Calculated properties

Within r2SCAN, monoclinic Co2Fe6Mn (space group C2/m) is found to have an average volume per atom of 11.7 Å3/atom.